DFT results

Crystal, Symmetry, Case, Theory, Remark, Result
Sn₂Si₆C₇Ge, "R3m, rhombohedral", "neutral vacant Sn site (VSn) (site 1 of 2), 48-atom supercell", r²SCAN, -, average DOS within approximately ±0.4 eV of the Fermi level 0.141 states/eV per atom
Cs₂TlTiCl₆, "Fm3̄m, cubic", "Ti-site Pt (PtTi), 1/4 substitution", HSE, doubtful: the cell's symmetry or starting geometry may have kept it from a lower structure, total spin moment per cell 2 Bohr magnetons; largest on-site spin moment 0.890 Bohr magnetons
rhombohedral molybdenum(IV) sulfide, -, "S-site As (AsS) (site 1 of 2), 3.12% As-doped", r2SCAN+D3(BJ), -, lattice constant a 3.182 angstrom; c-axis length 18.25 angstrom; average distance from the dopant site to its 3 nearest neighbors 2.526 angstrom; change in average atomic volume -0.355 %
Ba₂Pd₃In, "R3̄m, rhombohedral", "neutral antisite Pd on the In sublattice (PdIn), 24 atoms per supercell, pure elements as reference", vdW-DF3-opt1, -, E_f -0.56 eV
TlSe-type thallium indium telluride, "I4/mcm, tetragonal", "(101) slab, 8.1 Å thick layer", rev-vdW-DF2, -, ionisation energy 4.95 eV
tetragonal rutile stannic oxide, -, "Sn-site Sc (ScSn), 1/8 substitution", r²SCAN, -, lattice constant a 4.778 angstrom; c-axis length 3.200 angstrom; average distance from the dopant site to its 6 nearest neighbors 2.098 angstrom; change in average atomic volume 0.760 %
vanadium sesquisulfide, "R3̄c, rhombohedral", "(112̄0) slab, 11.2 Å thick layer", r²SCAN, "doubtful: the cells may be in different spin or electronic states, so their differences needn't come from the stated change", mean NN distance 2.310 angstrom; film thickness measured between the outermost atomic centers 11.39 angstrom; smallest interatomic separation 2.261 angstrom
NiPt₇Sn₈, "P3̄m1, trigonal", -, GGA-PBEsol, -, ΔEf -0.56 eV atom⁻¹
Sn₂TiO₄, "P4₂/mbc, tetragonal", -, r2SCAN+rVV10, -, ΔEf -2.26 eV atom⁻¹
NiCuAl, "I4mm, tetragonal", -, GGA-PBEsol, -, single-crystal elastic constant C44 116.9 GPa
InAlS₃, "Cmc2₁, orthorhombic", "2D sheet, 1 layer thick", rVV10, -, ionisation energy 7.00 eV
molybdenum(VI) tetrachloride oxide, "I4, tetragonal", -, r2SCAN+rVV10, -, atomic volume 22.8 Å³/atom
Zn₃SSe₂, "Cc, monoclinic", "S-site I (IS), 1/6 substitution", GGA-PBEsol, doubtful, substitution energy E_sub 2.31 eV
Ti₂V₂W₃, "R3̄m, rhombohedral", "(101̄1) slab, 11.2 Å thick layer", PET-OMat-S (machine-learned potential), -, E_surf 2.50 J m-2
Al5NAs4, Cm, "(010) surface, 5.8 Å film", r2SCAN+D4, -, ionisation energy 5.50 eV
Rb₂PdH₄, "I4/mmm, tetragonal", -, GGA-PBEsol, -, calculated minimum direct band gap 2.595 eV
Cd₅Zn₃Se₈, "Cm, monoclinic", "neutral vacant Zn site (VZn) (site 2 of 3), 32 atoms per supercell, pure elements as reference", PET-MAD-S 1.6 (machine-learned potential), -, E_f 3.43 eV
La5Pt2Sn, Fmmm, "neutral Sn-on-Pt antisite (site 2 of 2), 32-atom cell", mBEEF, -, average DOS within approximately ±0.4 eV of the Fermi level 0.988 states/eV per atom
KYRuH₆, "F4̄3m, cubic", "neutral antisite Y on the Ru sublattice (YRu), 72 atoms per supercell, pure elements as reference", vdW-DF-C09, doubtful: it includes the strain energy of another functional's geometry, E_f 2.15 eV
ZrTiTe3, P21/m, "(010) surface, 7.6 Å film", r²SCAN, -, electron affinity (EA) 4.58 eV
MgLaPd₂, "R3̄m, rhombohedral", -, TM, doubtful: it includes the strain energy of another functional's geometry, ΔEf -0.63 eV atom⁻¹
Hf₃In₄, "P4/mbm, tetragonal", "(100) slab, 15.2 Å thick layer", HSE12, -, work function 3.77 eV
TiNb2Ru4Al, R-3m, "Pb substituting for Al, 1 in 4", GGA-PBEsol, -, average DOS within approximately ±0.4 eV of the Fermi level 0.725 states/eV per atom
PtSbAs, "P2₁3, cubic", "neutral antisite Pt on the As sublattice (PtAs), 48-atom supercell", HSE, -, calculated largest energy gap near the Fermi level 0.387 eV; calculated ε(lowest unoccupied) − ε(highest occupied) 0.000 eV